Calculated properties

amorphous Al₂O₃ film on amorphous InGaZn₄O₇, O atom (bonded to 1 H at 0.96 Å, 2 Zn at 1.96 to 2.09 Å and 1 In at 2.22 Å; bonded to the added H; 2.9 Å into the amorphous InGaZn4O7 from the interface) at Si on Zn's site with added H (charge +3; 2.3 Å into the amorphous InGaZn4O7 from the interface) in a stack | r²SCAN ΔSCF on HSE06 geometries (remark: atoms' shifts narrowly missed their lab check; one small model of the interface; includes a wider rearrangement of the stack) | O 1s core-level shift with respect to the mean binding energy in the interior of a-InGaZn₄O₇ without the defect 2.34 eV
tungsten substituted for titanium at the (011) twin boundary in C54-structured TiSi₂, most stable site, one solute atom per 1.13 nm², with a the shortest axis and c the longest | r²SCAN | d_min(W-Si) at the W solute 2.50 angstrom | d_min(W-Ti) at the W solute 3.18 angstrom | Bader charge of solute W 0.13 e | W solute Voronoi volume 14.0 Å3
monoclinic ZrO₂, Si-H pair (Si_Zr–Hᵢ), charge +1, C1 symmetry, local vibrational mode: the 3rd highest of 6, mainly a stretch of O-Si | PBEsol at r²SCAN's lattice (remark: its lab check passed, but had no case like this) | mode frequency (harmonic) 914 cm^-1
amorphous indium gallium zinc oxide with an atomic ratio of In:Ga:Zn = 1:3:2, In atom (neighbours O at 2.04, 2.11, 2.11, 2.18 and 2.20 Å; nearest metal Zn at 2.97 Å; 4.32 Å from the defect) at an O vacancy (charge +1; the missing O was bonded to 1 In, 1 Ga and 2 Zn; nearest metals Ga at 1.6 Å, Zn at 1.9 Å, Zn at 2.3 Å, In at 2.7 Å and Ga at 3.5 Å) | HSE06 on r²SCAN geometries (remark: not checked against measurements; a learned potential made the glass; this method's Ga and In couplings were 30 to 70% too small in two measured radicals; the isotropic part lacks core polarization; this form is never the stable one in HSE06) | a_iso(¹¹⁵In) 55.7 MHz | ¹¹⁵In A-tensor principal value (smallest by absolute value) 52.4 MHz | A_mid(¹¹⁵In) (hyperfine principal value of intermediate magnitude) 53.2 MHz | largest-magnitude principal value of the ¹¹⁵In hyperfine tensor 61.6 MHz
4-formula-unit SrTiO₃ perovskite supercell with 1 La substituted for Sr and 1 Al for Ti, film orientation: (001), biaxial strain: +2%, space group: P1, configuration: lowest in energy found | r²SCAN+rVV10 (remark: not checked against measurements; for one orientation of the dopants) | CN_eff(La) 10.8 | Δr_max(La) from the ideal site 0.11 angstrom | mean distance between titanium and its coordinating neighbours 1.955 angstrom | shortest bond distance involving titanium 1.898 angstrom | CN_eff(Ti) 5.9 | Δr_max(Ti) from the ideal site 0.08 angstrom
bare TiN(100) slab, MoO2Cl2 adsorbed on a full inhibitor layer of butylphosphonic acid (bound by BuPO3H2 → PC4H10O3* + ½ H2; 5.6 per nm²), A = 1.78 nm² per cell | rev-vdW-DF2//r²SCAN+rVV10 (remark: not checked against measurements) | ΔE_ads for the molecularly adsorbed state (negative = stable) -0.43 eV
InGaZnO₄ quenched into the amorphous state at 270 K ps⁻¹, O atom (bonded to 1 In and 2 Ga at 1.93 to 2.18 Å), pristine, quenched model 1 | LAK on r²SCAN geometries (remark: such values missed their lab check; a learned potential made the glass) | ¹⁷O C_Q 4.08 MHz
Al(CH₃)₂Cl adspecies on the Al termination of CuAl₂(001) (theta phase) | optB88-vdW//rev-vdW-DF2 (remark: the same calculation in rev-vdW-DF2 missed its lab check) | Ead (negative = bound) -1.39 eV | formation energy relative to Al(s), CH₄(g), HCl(g) and H₂(g) -1.46 eV
single gold atom adsorbed on a suspended GaSe monolayer | r²SCAN+rVV10 (remark: not checked against measurements) | binding energy of the free neutral atom to the sheet (positive if bound) 0.93 eV
AbbA BcA-stacked parallel PtSe₂-on-GaSe heterobilayer, stacking written from the bottom layer up, anion sites capitalized, lattice mismatch fully accommodated by strain | HSE06 on r²SCAN+rVV10 geometries (remark: not checked against measurements) | E_VBM relative to the top-surface vacuum level, at k = Γ + 0.21(K − Γ) -5.959 eV | layer-projected weight of the valence band maximum (VBM) on layer 1 from the bottom 42 % | layer-projected weight of the valence band maximum (VBM) on layer 2 from the bottom 58 % | EC − E_vac (vacuum above, CBM at k = Γ + 0.48(M − Γ)) -4.187 eV | projected weight of the lowest-energy conduction band state on layer 1 from the bottom 5 % | projected weight of the lowest-energy conduction band state on layer 2 from the bottom 95 %
a C vacancy near the interface of SiO2 on 4H-SiC(11-20), 2.2 Å into the 4H-SiC from interface 2, at a site bonded to 4 Si | HISS (remark: one site in one model; the defect moves or rebonds away from this site; the same calculation in HSE06 missed its lab check) | thermodynamic transition level ε(+2/+1) relative to the 4H-SiC valence band maximum 0.26 eV | thermodynamic transition level ε(+1/0) relative to the 4H-SiC valence band maximum 2.06 eV
Si0.5Ge0.5(100), with OH on each dimer's Si and H on its Ge, on alternate sides of the row, aniline adsorbed, 1.22 nm² cell, gas at 10 Pa | transition-state theory on ωB97M-V//r²SCAN+rVV10 (remark: not checked against measurements; one random arrangement of the alloy) | log10 θ_mol,eq (fractional, non-reactive) at 250 °C -6.6
nitrogen-on-oxygen substitutional defect in amorphous indium-gallium-zinc oxide (In:Ga:Zn molar ratio of 2:1:3), at an O site originally bonded to In at 2.05 Å, Zn at 2.16 Å, In at 2.28 Å, In at 2.29 Å, Fermi level at the conduction band minimum, against ½N2 and ½O2 | r²SCAN (remark: a learned potential made the glass; not checked against measurements, and a related check on crystals missed; one site in one model) | energy of formation for charge state +1 5.04 eV | energy of formation for charge state -1 4.43 eV
bare (101̄0) surface of wurtzite ZnO, reaction HfCl4 → HfCl3* + Cl* (dissociative adsorption), A = 1.34 nm² per surface cell | rev-vdW-DF2//r²SCAN+rVV10 (remark: not checked against measurements) | adsorption energy prior to reaction, negative for binding -3.45 eV | reaction energy relative to the separated reactants -3.27 eV
clean Ru(0001) surface versus an a-SiO₂ surface with 4.1 OH groups per nm², initial uptake of bis(diethylamino)silane after the inhibitor aniline (100 Pa; a full layer wherever it stays), at 10 Pa precursor | transition-state theory on rev-vdW-DF2//r²SCAN+rVV10 (no better than guessing on published processes) (remark: this method missed its lab check on sticking probabilities; first steps on ideal surfaces, not a film's selectivity; one patch of a glass that a learned potential made; the reference surface relaxed to a lower form; the slab has a lower form; this approach missed its lab check on selectivity; uptake on Ru(0001) may be too high) | log10 of the ratio of the uptake rate on Ru(0001) to that on SiO₂ at 150 °C 0.4 | log10 of the ratio of the uptake rate on Ru(0001) to that on SiO₂ at 250 °C 1.7 | log10 of the ratio of the uptake rate on Ru(0001) to that on SiO₂ at 350 °C 2.7
bare W(110) versus amorphous Si₃N₄ with surface densities of 4.3 nm⁻² NH₂ and 4.3 nm⁻² NH, initial uptake of bis(diethylamino)silane with no inhibitor, at 10 Pa precursor | transition-state theory on rev-vdW-DF2//r²SCAN+rVV10 (no better than guessing on published processes) (remark: this method missed its lab check on sticking probabilities; first steps on ideal surfaces, not a film's selectivity; one patch of a glass that a learned potential made; the slab has a lower form; this approach missed its lab check on selectivity; uptake on W(110) may be too high) | log10 of the ratio of the uptake rate on W(110) to that on Si₃N₄ at 150 °C 13.5 | log10 of the ratio of the uptake rate on W(110) to that on Si₃N₄ at 250 °C 12.4 | log10 of the ratio of the uptake rate on W(110) to that on Si₃N₄ at 350 °C 11.6
gaseous AlMe(NH3), name: ammine(methyl)aluminium | binary-encounter-Bethe (BEB) theory on Hartree-Fock orbitals with an ωB97M-V threshold (remark: not checked against measurements) | k_ion (Maxwellian electrons, kBT = 2 eV) 2.1e-15 m³/s | k_ion (Maxwellian electrons, kBT = 3 eV) 8.8e-15 m³/s | k_ion (Maxwellian electrons, kBT = 5 eV) 3.2e-14 m³/s | k_ion (Maxwellian electrons, kBT = 10 eV) 1.1e-13 m³/s
gas-phase reaction AgCp + H2O → Ag(OH) + CpH | PBE0-D3(BJ) | size of the imaginary frequency along the reaction coordinate at the transition state 653 cm^-1 | r‡(O···H), breaking 1.464 angstrom | r‡(Ag···C), breaking 2.982 angstrom | internuclear distance of the partially formed C-H bond in the activated complex 1.255 angstrom | internuclear distance of the partially formed Ag-O bond in the activated complex 2.141 angstrom
breakdown of Zn(C₂H₅)F already adsorbed on rhodium (111) into ZnF* and C₂H₅* | optB88-vdW//rev-vdW-DF2 (remark: the same calculation in rev-vdW-DF2 missed its lab check; the saddle is mainly another motion than the bond's breaking) | activation energy (Ea) relative to the adsorbed reactant state 0.28 eV | transition-state energy referenced to the vapor-phase reactant -1.10 eV
bare Si(001)-2×1 surface, reaction SiF4(g) → SiF3* + F* (dissociative adsorption; the two halves go to the two atoms of one dimer) at whichever two nearby dimer atoms give the lowest path (bare Si and bare Si), A = 2.36 nm² per surface cell | transition-state theory on RPBE//r²SCAN+rVV10 (remark: r2SCAN+rVV10 missed its lab check on barriers) | log10 of the reaction rate per free site in s⁻¹ from the gas at 1 Torr and 400 °C -2.7 | log10 of the reaction rate per free site in s⁻¹ from the gas at 1 Torr and 600 °C -1.5 | log10 of the reaction rate per free site in s⁻¹ from the gas at 1 Torr and 800 °C -0.7 | log10 of the reaction rate per free site in s⁻¹ from the gas at 1 Torr and 1000 °C -0.2
CH₃NC* + O* → CH₂NC* + OH* step on the (111) surface of Ni | harmonic transition-state theory on optB88-vdW//rev-vdW-DF2 (remark: the same calculation in rev-vdW-DF2 missed its lab check on barriers) | log10 of the site-normalized forward rate constant in s⁻¹ at unit coverages, 200 °C 0.3 | log10 of the site-normalized forward rate constant in s⁻¹ at unit coverages, 300 °C 2.3 | log10 of the site-normalized forward rate constant in s⁻¹ at unit coverages, 400 °C 3.7 | log10 of the reverse rate coefficient in s⁻¹ per surface site at 300 °C, for unit coverages of the reacting species 8.0
reaction NiCl2* + SiH3* → NiCl* + SiH3Cl* on Ni-terminated δ-Ni2Si(100) (axes b < a < c) | harmonic transition-state theory on optB88-vdW//rev-vdW-DF2 (remark: the same calculation in rev-vdW-DF2 missed its lab check on barriers; further bonds break past the saddle) | log10 of the site-normalized forward rate constant in s⁻¹ at unit coverages, 200 °C 3.2 | log10 of the site-normalized forward rate constant in s⁻¹ at unit coverages, 300 °C 5.0 | log10 of the site-normalized forward rate constant in s⁻¹ at unit coverages, 400 °C 6.2 | log10 of the reverse rate coefficient in s⁻¹ per surface site at 300 °C, for unit coverages of the reacting species 7.7
alpha-quartz SiO2 (P3221), interstitial H next to interstitial O, charge 0, spin 1/2, about C1 symmetry, nucleus: O with 2 Si at 1.64 to 1.68 Å, 2.08 Å from the atom with the most spin | HSE06 | isotropic ¹⁷O HFCC -30.1 MHz | anisotropic ¹⁷O hyperfine coupling constant b (A∥ = a + 2b) -44.6 MHz | ¹⁷O quadrupolar coupling constant CQ 4.36 MHz | electric field gradient asymmetry parameter 0.86 | ∫(ρ↑ − ρ↓) dV over the atom's Voronoi cell 0.247 electrons | atomic s spin population ρs (PAW sphere) 0.006 electrons
bulk ZnO (P63mc) in which beryllium occupies 2.78% of the zinc positions (impurity density 1.2×10²¹ cm⁻³), non-SOC calculation, ordered array of neutral impurities, host at its undoped r2SCAN lattice constants | HSE06 on r²SCAN geometries (remark: this method missed its lab check) | theoretical doping-induced change in the separation of the host-like conduction and valence band edges 0.043 eV